Computed values

Crystal  Symmetry  Case  Functional  Result
BaNb7O9  P4/mmm  -  DFT-r2SCAN  r2SCAN resistivity of a square wire of width 8 nm at 300 K, including any spin-orbit correction 47.3 uOhm cm; Drude relaxation time at 300 K (r2SCAN, with any spin-orbit correction) 15.8 fs; ρph(77 K) from Ziman's formula (r2SCAN, with any SOC correction) 3.21 uOhm cm; unscreened free-carrier plasma energy (r2SCAN meta-GGA, any SOC correction included) 2.96 eV; phonon-limited temperature coefficient of resistivity α (300 K) 0.413 % per K; resistivity anisotropy ρ_max/ρ_min (r2SCAN, with any spin-orbit correction) 4.08
Hf3GaN  Cmcm  -  DFT-r2SCAN  ρ × λ 14.9 10⁻¹⁶ Ω m²; (ρλ)_min (best transport axis) 8.2 10⁻¹⁶ Ω m²; resistivity scaling figure of merit ρ0 × λ (worst axis) 41.8 10⁻¹⁶ Ω m²; majority-minus-minority spin polarisation of the current 0.00 %
β-HgB4O7  -  temperature: 300, mass of: Hg, mass: 118.7  Boltzmann equation in r2SCAN, with Hg's mass set to 118.7  directionally averaged κL at 300 K from the r2SCAN phonon BTE with one element's mass altered 6.48 W/m·K; largest principal value of the r2SCAN BTE lattice thermal conductivity tensor at 300 K with the mass of one element artificially altered 8.27 W/m·K; minimum over directions of the lattice thermal conductivity κl at 300 K from r2SCAN Boltzmann transport with mass substitution on one element 3.91 W/m·K; r2SCAN-BTE phonon thermal conductivity anisotropy factor (highest/lowest direction) at 300 K after changing the atomic mass of one element 2.11; κ_lat (avg., isotopically pure, 300 K, r2SCAN-BTE, mass of one element modified) 6.68 W/m·K; mean relative phonon linewidth at 300 K (BTE, r2SCAN, one element's mass changed) 1.37 %
As2Te2S  R-3m  -  phonons at Γ and the response to a field (r2SCAN+D4)  static dielectric constant εs (AMSET input) 224.5; effective polar optical phonon energy 26 meV
BaGa2Sb2O7  R32  gap: HSE06, wavelength: 589, thickness: 500  r2SCAN with independent particles and HSE06's gap, at long wavelengths  independent-particle refractive index in the long-wavelength limit 1.83; Δn(ω→0) in the IPA 0.079
hexagonal InGaO3  P6_3/mmc  -  Boltzmann equation in r2SCAN  relative coherence contribution to the lattice thermal conductivity at 300 K (BTE, r2SCAN) 1.00 %; ratio of κL in the most conductive direction to that in the least conductive at 300 K (Boltzmann transport, r²SCAN) 1.09; 300 K lattice thermal conductivity (LTC) in the lowest-κ direction from r2SCAN Boltzmann transport calculations 21.97 W/m·K; average relative linewidth ⟨Γ/ω⟩ at 300 K from the r2SCAN phonon Boltzmann equation 1.60 %; r2SCAN BTE lattice thermal conductivity at 300 K, averaged over x, y and z 23.32 W/m·K; direction-averaged κL (r2SCAN, 300 K, 20 nm grains) 6.81 W/m·K
LaCoSiN  P4/nmm  -  DFT-r2SCAN  bulk elastic modulus 157 GPa
Zn2TiON2  Cmc2_1  -  DFT-r2SCAN  bulk elastic modulus 164 GPa